{"formula": "CaCo2B2", "sg": "Fddd", "xc": "r2SCAN meta-GGA", "average Bader charge of Ca [e]": 1.41, "average Bader charge of Co [e]": -0.24, "average Bader charge of B [e]": -0.46}
{"formula": "Mg3In", "sg": "R-3m", "xc": "r2SCAN meta-GGA", "average Bader charge of Mg [e]": 1.15, "average Bader charge of In [e]": -3.44}
{"formula": "BaYb6Si7O24", "sg": "P21/m", "xc": "r2SCAN meta-GGA", "average Bader charge of Ba [e]": 1.67, "average Bader charge of Yb [e]": 2.23, "average Bader charge of Si [e]": 3.33, "average Bader charge of O [e]": -1.60}
{"formula": "Ag6ZnIn2", "sg": "P42/mnm", "xc": "r2SCAN meta-GGA", "average Bader charge of Ag [e]": -0.16, "average Bader charge of Zn [e]": 0.17, "average Bader charge of In [e]": 0.39}
{"formula": "Zr3Rh2Sn3", "sg": "P-62m", "xc": "r2SCAN meta-GGA", "average Bader charge of Zr [e]": 1.53, "average Bader charge of Rh [e]": -1.49, "average Bader charge of Sn [e]": -0.53}
{"formula": "SrPdPtSn2", "sg": "P4/nmm", "xc": "r2SCAN meta-GGA", "average Bader charge of Sr [e]": 1.44, "average Bader charge of Pd [e]": -0.99, "average Bader charge of Pt [e]": -1.06, "average Bader charge of Sn [e]": 0.31}
{"formula": "TaVS4", "sg": "P2/m", "xc": "r2SCAN+rVV10", "average Bader charge of Ta [e]": 2.13, "average Bader charge of V [e]": 1.54, "average Bader charge of S [e]": -0.92}
{"formula": "Y2VGa6", "sg": "P-3m1", "xc": "r2SCAN meta-GGA", "average Bader charge of Y [e]": 1.59, "average Bader charge of V [e]": 0.64, "average Bader charge of Ga [e]": -0.64}
{"formula": "Nb4AgAu5", "sg": "P4/mmm", "xc": "r2SCAN meta-GGA", "average Bader charge of Nb [e]": 1.04, "average Bader charge of Ag [e]": 0.12, "average Bader charge of Au [e]": -0.86}
{"formula": "Sc2AgSn", "sg": "Fm-3m", "xc": "r2SCAN meta-GGA", "average Bader charge of Sc [e]": 1.39, "average Bader charge of Ag [e]": -1.11, "average Bader charge of Sn [e]": -1.66}
{"formula": "Y10Ta4O25", "sg": "Pm", "xc": "r2SCAN meta-GGA", "average Bader charge of Y [e]": 2.26, "average Bader charge of Ta [e]": 3.02, "average Bader charge of O [e]": -1.39}
{"formula": "Rh6Sn5B2", "sg": "P-62m", "xc": "r2SCAN meta-GGA", "average Bader charge of Rh [e]": -0.58, "average Bader charge of Sn [e]": 0.66, "average Bader charge of B [e]": 0.09}
{"formula": "CrRh4IrGa2", "sg": "P4/mmm", "xc": "r2SCAN meta-GGA", "average Bader charge of Cr [e]": 0.98, "average Bader charge of Rh [e]": -0.43, "average Bader charge of Ir [e]": -0.41, "average Bader charge of Ga [e]": 0.58}
{"formula": "LaMgSn6", "sg": "P4/mmm", "xc": "r2SCAN meta-GGA", "average Bader charge of La [e]": 1.33, "average Bader charge of Mg [e]": 1.51, "average Bader charge of Sn [e]": -0.47}
{"formula": "CsMo3S3", "sg": "P63/m", "xc": "r2SCAN meta-GGA", "average Bader charge of Cs [e]": 0.84, "average Bader charge of Mo [e]": 0.77, "average Bader charge of S [e]": -1.05}
{"formula": "Y2Pt9Al16", "sg": "Immm", "xc": "r2SCAN meta-GGA", "average Bader charge of Y [e]": 1.78, "average Bader charge of Pt [e]": -3.80, "average Bader charge of Al [e]": 1.92}